Computed values

| Compound | Symmetry | Case | Theory | Remark | Result |
|---|---|---|---|---|---|
| PbCdSe₂ | P3m1, #156 | - | DFT (r2SCAN) | doubtful | directionally averaged hole effective mass (harmonic mean) 0.639 mₑ |
| Ag₃Cd₂PO₆ | C2/m, #12 | - | r2SCAN-L | doubtful | directionally averaged hole effective mass (harmonic mean) 1.669 mₑ |
| C₆H₂B₂F₂Se₄ | P1̄, #2 | - | r2SCAN+D3(BJ)-ATM | doubtful | directionally averaged hole effective mass (harmonic mean) 1.915 mₑ |
| Sn5Ge3O8 | P4mm | -0.75% biaxial strain in the (001) plane | DFT (r2SCAN) | doubtful: the gap is so narrow that the bands may be inverted | directionally averaged hole effective mass (harmonic mean) 2.534 mₑ |
| Ge3SnHf2O9 | P4/mmm | at 1.5 GPa | TPSS | - | directionally averaged hole effective mass (harmonic mean) 1.645 mₑ |
| Ne | Im-3m | +2% biaxial strain in the (001) plane | GLLB-SC | doubtful | directionally averaged hole effective mass (harmonic mean) 7.850 mₑ |
| ordered BeZnS₀.₅Te₁.₅ | Pmm2, #25 | 1 GPa | DFT (r2SCAN) | - | directionally averaged hole effective mass (harmonic mean) 0.317 mₑ; median optical transition energy E_med 5.564 eV |
| Ba₂SrZr₂PbO₉ | P3̄m1, #164 | - | SCAN | - | directionally averaged hole effective mass (harmonic mean) 1.257 mₑ |
| Ga₆PAs₅ | C2, #5 | under uniaxial strain of +1% in the [100] direction | DFT (r2SCAN) | - | directionally averaged hole effective mass (harmonic mean) 0.141 mₑ; elastic strain energy 0.765 meV per atom; uniaxial stress (tension positive) 1.100 GPa |
| Cs4Ag2PAs | Amm2 | -0.8% biaxial strain in the (100) plane | DFT (r2SCAN) | - | directionally averaged hole effective mass (harmonic mean) 1.113 mₑ; elastic strain energy 0.567 meV per atom; avg. in-plane stress (+ = tension) -0.285 GPa |
| C₃₄H₁₆ | P2₁/c, #14 | biaxially strained by -1.5% in the (001) plane | r2SCAN+rVV10 | - | directionally averaged hole effective mass (harmonic mean) 2.314 mₑ; elastic strain energy 0.263 meV per atom; avg. in-plane stress (+ = tension) -0.321 GPa |
| Lu2Te3 | R-3m | - | PBEsol+D3 | - | directionally averaged hole effective mass (harmonic mean) 0.271 mₑ |
| SnPt2Se6 | C2/m | +0.5% uniaxial strain along [010] | r2SCAN+D3(BJ) | - | directionally averaged hole effective mass (harmonic mean) 0.471 mₑ; elastic strain energy 0.239 meV per atom; uniaxial stress (tension positive) 0.652 GPa |
| CuBiO₂ | Pma2, #28 | - | rev-vdW-DF2 | doubtful | directionally averaged hole effective mass (harmonic mean) 1.917 mₑ |
| CdBH₅ | C2/c, #15 | - | GLLB-SC | - | directionally averaged hole effective mass (harmonic mean) 1.190 mₑ |
| ordered Zn₀.₇₅Hg₀.₂₅S₀.₇₅Te₀.₁₂₅Se₀.₁₂₅ | Imm2, #44 | biaxially strained by +0.8% in the (001) plane | DFT (r2SCAN) | - | directionally averaged hole effective mass (harmonic mean) 0.295 mₑ; elastic strain energy 0.589 meV per atom; avg. in-plane stress (+ = tension) 0.560 GPa |
| Mg₄ZnCdO₆ | C2, #5 | under uniaxial strain of +2% in the [010] direction | DFT (r2SCAN) | - | directionally averaged hole effective mass (harmonic mean) 0.962 mₑ; elastic strain energy 3.009 meV per atom; uniaxial stress (tension positive) 4.883 GPa |
| PtN2 | Pa-3 | -1.5% biaxial strain in the (111) plane | DFT (LDA) | - | directionally averaged hole effective mass (harmonic mean) 0.285 mₑ; elastic strain energy 7.656 meV per atom; avg. in-plane stress (+ = tension) -8.862 GPa |
| Y3ScO6 | R3 | +1.6% uniaxial strain along [0001], other dimensions held | hybrid DFT (HSE06) | doubtful | directionally averaged hole effective mass (harmonic mean) 2.393 mₑ |
| KSnP | P63mc | - | WC | - | directionally averaged hole effective mass (harmonic mean) 0.399 mₑ |
| C₂₃H₁₂F₃NO₆Se₄ | P1̄, #2 | - | MS-B86bl | - | directionally averaged hole effective mass (harmonic mean) 3.331 mₑ |
| SrPtO₃ | Imma, #74 | - | DFT-PBEsol | doubtful: the gap is so narrow that the bands may be inverted | directionally averaged hole effective mass (harmonic mean) 1.706 mₑ |
| CdGeAl₂O₅ | P3m1, #156 | - | r2SCAN+rVV10 | doubtful | directionally averaged hole effective mass (harmonic mean) 1.763 mₑ |
| Ba₃Mg₄Zn₂Sb₆ | P31m, #157 | -2.4% strain along [112̄0], no Poisson relaxation | DFT (r2SCAN) | - | directionally averaged hole effective mass (harmonic mean) 0.219 mₑ; elastic strain energy 4.756 meV per atom; uniaxial stress (tension positive) -2.014 GPa |